Computed values

amorphous MoO3 with 4.1 OH per nm² (a model of molybdenum's native oxide) versus amorphous SiO2 with 4.1 OH per nm², initial uptake of Hf(NO3)4 with no inhibitor, precursor at 10 Pa
functional: transition-state theory on optB88-vdW//r2SCAN+rVV10 (no better than guessing on published processes)
remark: r2SCAN+rVV10 missed its lab check on sticking probabilities; first steps on ideal surfaces, not a film's selectivity; one patch of a glass that a learned potential made; the limits are for a further step that takes 1 s or no time; the slab has a lower form; this approach missed its lab check on selectivity
lower-bound log₁₀ uptake-rate ratio, oxidised Mo/SiO2, at 150 °C: 0.0
upper estimate of the log10 relative uptake rate, surface-oxidized Mo versus SiO2, at 150 °C: 1.5